EAM (force field) gives W3Mo3Co7 in R3m, #160 a B_0 of 208 GPa.
GGA-PBE predicts that ordered Cd0.25Zn0.75S0.5Te0.5 in P-4m2, #115 has a calculated energy band gap of 0.77 eV.
GGA-PBEsol gives Ag in Im-3m, #229 a density of electronic states g(E) within roughly 0.2 eV on either side of the Fermi level of 0.283 states/eV per atom, a mean Fermi speed of 13.62 10⁵ m/s, a C11 of 109.4 GPa, a C12 of 118.8 GPa and a C44 of 71.85 GPa.
PET-OMat-S (machine-learned potential) predicts that ordered Zr0.25Ti0.75Si0.75Ge0.25 in Pm, #6 (-2.25% biaxial strain in the (001) plane) has a strain-induced change in total energy of 12.92 meV per atom and an average in-plane normal stress (+ tensile, − compressive) of -5.845 GPa.
GGA-PBEsol predicts that Na5InGe2 in P2_1/m, #11 (+0.8% uniaxial strain along [100]) has a strain-induced change in total energy of 0.092 meV per atom and an applied uniaxial stress (σ > 0 for tension) of 0.183 GPa.
MS2 gives a two-dimensional structure of ordered Ti0.5Zr0.5BiBr a spin polarization P close to the Fermi level of 20.16 % and a largest on-site spin moment of 0.427 μ_B.
r²SCAN gives Cu5NiSn2 in Pmm2, #25 (+2.4% uniaxial strain along [001]) a density of electronic states g(E) within roughly 0.2 eV on either side of the Fermi level of 0.327 states/eV per atom and an applied uniaxial stress (σ > 0 for tension) of 2.269 GPa.
PET-OMat-S (machine-learned potential) predicts that CuCrS2 in R3m (remark: without LO-TO splitting) has a maximum zone-center phonon frequency (no LO-TO splitting) of 395 cm^-1.
PBE0@PBE predicts that a two-dimensional structure of BiAsSeTe2 has a calculated minimum direct energy gap of 1.903 eV.
r²SCAN gives body-centered cubic Nb a density of electronic states g(E) within roughly 0.2 eV on either side of the Fermi level of 1.449 states/eV per atom and a mean Fermi speed of 5.867 10⁵ m/s.
rigid-ion Morse (force field) gives MgZn2O3 in P3m1, #156 (at 4 GPa) an average volume per atom of 11.5 Å³/atom.
GGA-PBE gives W2Nb in Fmmm, #69 a density of electronic states g(E) within roughly 0.2 eV on either side of the Fermi level of 0.457 states/eV per atom and a mean Fermi speed of 7.869 10⁵ m/s.